Computed values

CH<sub>3</sub>NH<sub>2</sub>* → CH<sub>2</sub>NH<sub>2</sub>* + H* step on the Ni-terminated δ-Ni<sub>2</sub>Si(100) slab (axes b < a < c); r2SCAN+rVV10//rev-vdW-DF2 (remark: the same calculation in rev-vdW-DF2 missed its lab check); activation barrier from the adsorbed reactant: 1.02 eV; energy of the transition state relative to the gas-phase reactant: -0.56 eV
clean W(110), tricarbonyl(trimethylenemethane)ruthenium adsorbed on a full inhibitor layer of 3-hexyne (bound by hexyne → C6H9* + ½ H2; 3.4 per nm²), 1.48 nm² periodic slab model; r2SCAN+rVV10; shortest distance from the molecule's C to an inhibitor's H: 2.70 Å; height of the precursor's Ru above the undisturbed layer's top heavy atom: 3.3 Å; net Bader charge of the adsorbed molecule: -0.02 e
hexagonal lanthanum oxide, diffusion of the Ti<sub>La</sub>-Vac<sub>La</sub> complex, path: the lowest for long-range travel within one plane, charge -2; r2SCAN (remark: not checked against measurements); migration barrier: 2.00 eV; migration volume (positive if pressure raises the barrier): 15.8 Å³; slope of the migration barrier with tensile biaxial strain in the (001) plane: -120 meV/%; slope of the migration barrier with tensile strain under uniaxial stress along [100] (minimum over orientations): -116 meV/%; slope of the migration barrier with tensile strain under uniaxial stress along [100] (maximum over orientations): 132 meV/%
SiC (P63mc), 4H polytype, in tension along [10-11], other stresses relaxed; r2SCAN; true tensile stress (at 15% tensile strain): 49.8 GPa; true tensile stress (at 17.5% tensile strain): 53.1 GPa; true tensile stress (at 19.1% tensile strain): 53.4 GPa; true tensile stress (at 20% tensile strain): 53.1 GPa